First-principles data

single absorbed water molecule in amorphous InGaZnO4 (as H2O or 2 OH), charge 0, as two hydroxyls, with O bonded to Zn at 2.01 Å, Zn at 2.06 Å, In at 2.20 Å, and O bonded to Ga at 2.02 Å, In at 2.12 Å
functional: r²SCAN
remark: a learned potential made the glass
highest harmonic wavenumber of the defect's atoms, with the host held: 3806 cm-1
mean Bader charge of that O: -1.27 e